Calculated properties

Formula  Space group  Case  Method  Remark  Result
ordered In<sub>0.75</sub>Al<sub>0.25</sub>N  Pm  oxygen on the nitrogen site (next to 1 Al and 3 In), 1 in 16  GGA-PBEsol  -  calculated HOMO-LUMO energy gap ΔE<sub>HL</sub> 0.000 eV
Si<sub>5</sub>Sn  P3m1  boron on the silicon site (site 3 of 5), 1 in 20  LDA  -  calculated HOMO-LUMO energy gap ΔE<sub>HL</sub> 0.000 eV
Mo<sub>3</sub>RbTe<sub>3</sub>  P6<sub>3</sub>/m  -  HSE  -  calculated HOMO-LUMO energy gap ΔE<sub>HL</sub> 0.000 eV
GeIn<sub>3</sub>SbSe<sub>7</sub>  P3m1  -  rVV10  -  calculated HOMO-LUMO energy gap ΔE<sub>HL</sub> 0.112 eV
AlAs<sub>2</sub>Ga<sub>10</sub>InP<sub>10</sub>  P1  selenium on the phosphorus site (site 9 of 10), 1 in 10  PBE+D3  -  calculated HOMO-LUMO energy gap ΔE<sub>HL</sub> 0.000 eV
In2Al3As5  C2  neutral As vacancy (site 3 of 3), 40-atom cell  PBE0  -  calculated HOMO-LUMO energy gap ΔE<sub>HL</sub> 1.374 eV
MoSSe  P-3m1  neutral sulfur-on-molybdenum antisite defect (next to 6 Se), 36-atom cell  LDA  -  calculated HOMO-LUMO energy gap ΔE<sub>HL</sub> 0.000 eV
AsIn<sub>4</sub>N<sub>2</sub>P  I-42m  neutral arsenic-on-phosphorus antisite defect, 32-atom cell  HSEsol  -  calculated HOMO-LUMO energy gap ΔE<sub>HL</sub> 0.000 eV
MoS<sub>2</sub>Se<sub>2</sub>W  P-6m2  neutral vacant tungsten site, 24-atom cell  vdW-DF-cx  doubtful: the moment doesn't fit the electron count, so bands are partly filled on this k-mesh  calculated HOMO-LUMO energy gap ΔE<sub>HL</sub> 0.000 eV
BiSb<sub>3</sub>Se<sub>2</sub>Te<sub>4</sub>  P1  -  PBE+D3  -  calculated HOMO-LUMO energy gap ΔE<sub>HL</sub> 0.117 eV
Au<sub>2</sub>O in the cuprite structure  -  neutral gold self-interstitial, 24-atom cell  optB88-vdW  -  calculated HOMO-LUMO energy gap ΔE<sub>HL</sub> 0.000 eV
InP<sub>2</sub>Tl  Cm  germanium on the indium site, under -2% of biaxial strain in the (11-20) plane ({110} on the underlying cubic axes), 1 in 9  r²SCAN  -  calculated HOMO-LUMO energy gap ΔE<sub>HL</sub> 0.000 eV
ordered In<sub>0.5</sub>Ga<sub>0.5</sub>N  P-4m2  neutral vacant indium site, 32-atom cell  GGA-PBEsol  -  calculated HOMO-LUMO energy gap ΔE<sub>HL</sub> 0.045 eV
nevskite (BiSe)  -  neutral vacant bismuth site (site 3 of 3), 36-atom cell  r²SCAN  -  calculated HOMO-LUMO energy gap ΔE<sub>HL</sub> 0.000 eV
AsKMg  P6<sub>3</sub>mc  silver on the magnesium site, 1 in 8  GGA-PBEsol  doubtful: the moment doesn't fit the electron count, so bands are partly filled on this k-mesh  calculated HOMO-LUMO energy gap ΔE<sub>HL</sub> 0.000 eV
TaNbO5  Pmm2  N substituting for O (site 3 of 6), 10% N  HSE  -  calculated HOMO-LUMO energy gap ΔE<sub>HL</sub> 0.000 eV; net magnetic moment of the simulation cell (spin only) 1 μ_B; largest on-site spin moment 0.648 μ_B
wurtzite HgTe  P6<sub>3</sub>mc  neutral vacant mercury site, 36-atom cell  GGA-PBEsol  -  calculated HOMO-LUMO energy gap ΔE<sub>HL</sub> 0.000 eV
GeS<sub>2</sub>Se<sub>2</sub>Si  P1  bromine on the selenium site, 1 in 12  HSE06@PBE  -  calculated HOMO-LUMO energy gap ΔE<sub>HL</sub> 0.898 eV; net magnetic moment of the simulation cell (spin only) 0.999 μ_B; largest on-site spin moment 0.146 μ_B
Cd<sub>3</sub>S<sub>2</sub>Se  P3m1  chlorine on the selenium site (site 2 of 2), 25% Cl  LDA  -  calculated HOMO-LUMO energy gap ΔE<sub>HL</sub> 0.000 eV
ordered SnS<sub>1.75</sub>Se<sub>0.25</sub>  R3m  arsenic on the sulfur site (site 2 of 3), 1 in 14  PBE+D3  doubtful: the moment doesn't fit the electron count, so bands are partly filled on this k-mesh  calculated HOMO-LUMO energy gap ΔE<sub>HL</sub> 0.000 eV
AlGaIn2Sb4  P3m1  Zn on the In site (Zn(In)) (site 1 of 2), under -2.4% of biaxial strain in the (0001) plane (on the ordered crystal's own axes), 1 in 8  GGA-PBEsol  -  calculated HOMO-LUMO energy gap ΔE<sub>HL</sub> 0.000 eV
ordered Sn<sub>0.5</sub>Ge<sub>0.5</sub>O<sub>2</sub>  Cmmm  antimony on the germanium site, 1 in 4  PBE+D3  -  calculated HOMO-LUMO energy gap ΔE<sub>HL</sub> 0.000 eV
ordered In<sub>0.5</sub>Ga<sub>0.5</sub>Sb  Cm  -  LAK  -  calculated HOMO-LUMO energy gap ΔE<sub>HL</sub> 0.000 eV
W2Se3Te  P3m1  As substituting for Se (site 3 of 3), 16.7% As  PBE+D3(BJ)  -  calculated HOMO-LUMO energy gap ΔE<sub>HL</sub> 0.000 eV
Si<sub>2</sub>Sn  Cm  -  GGA-PBEsol  -  calculated HOMO-LUMO energy gap ΔE<sub>HL</sub> 0.124 eV
ordered GaAs<sub>0.75</sub>Sb<sub>0.25</sub>  R3m  silicon on the arsenic site (site 2 of 3), 1 in 12  GGA-PBEsol  -  calculated HOMO-LUMO energy gap ΔE<sub>HL</sub> 0.000 eV
Se  P3<sub>1</sub>21  neutral single vacancy, 27-atom cell  PBE+D3(BJ)  doubtful: the moment doesn't fit the electron count, so bands are partly filled on this k-mesh  calculated HOMO-LUMO energy gap ΔE<sub>HL</sub> 0.000 eV
B<sub>6</sub>Ca  Pm-3m  strontium on the calcium site, 1 in 8  GGA-PBE  -  calculated HOMO-LUMO energy gap ΔE<sub>HL</sub> 0.000 eV
SiGe  P3m1  S substituting for Ge, 1 in 18  GGA-PBE  -  calculated HOMO-LUMO energy gap ΔE<sub>HL</sub> 0.000 eV
In<sub>3</sub>P<sub>2</sub>Sb  P3m1  tellurium on the antimony site, 1 in 4  r²SCAN  -  calculated HOMO-LUMO energy gap ΔE<sub>HL</sub> 0.000 eV
In<sub>6</sub>P<sub>5</sub>Sb  P1  neutral vacant indium site (site 6 of 6), 36-atom cell  GGA-PBEsol  -  calculated HOMO-LUMO energy gap ΔE<sub>HL</sub> 0.000 eV
Co<sub>2</sub>Li<sub>3</sub>O<sub>6</sub>V  C2/m  neutral vacant lithium site (site 1 of 2), 24-atom cell  GGA-PBEsol  -  calculated HOMO-LUMO energy gap ΔE<sub>HL</sub> 0.025 eV